DFT results

## In (R-3m, #166)
DFT-PBE results
density of states within about 0.2 eV of the Fermi energy: 0.421 states/eV per atom
mean magnitude of the group velocity on the Fermi surface: 14.58 10⁵ m/s

## InTl (R-3m, #166), (11-20) surface, 8.7 Å film
LDA (VWN) results
density of states within about 0.2 eV of the Fermi energy: 0.572 states/eV per atom

## SbGaSe2Te (R3m, #160), nanosheet, 2 layers
PBE+D3(BJ) results
remark: doubtful
density of states within about 0.2 eV of the Fermi energy: 0.162 states/eV per atom

## Bi2Fe2Rb (I4/mmm, #139), (101) surface, 3.5 Å film
DFT-PBEsol results
density of states within about 0.2 eV of the Fermi energy: 0.515 states/eV per atom
spin polarization around the Fermi energy: -60.09 %
highest spin moment of any atom: 2.390 Bohr magnetons